Q: What does PBEsol give for trigonal potassium strontium oxide (K2SrO2) in P-3m1?
A: The mean atomic volume is 24 Å³/atom.

Task: estimate the r²SCAN+rVV10 result for PSeSN3Cl2 in P-1 (on the lattice of VSeSN3Cl2).
Answer: average nearest-neighbor distance 1.753 Å and average nearest-neighbor distance at the 2-coordinate P site 1.630 Å

Q: What does HSE06 give for rhombohedral intermetallic SrNiCuZn in R3m?
A: The theoretical E_gap is 0.0 eV.

Task: estimate the r²SCAN result for orthorhombic intermetallic Ni2CoAl3 in Cmmm.
Answer: formation energy from the elements -0.6 eV/atom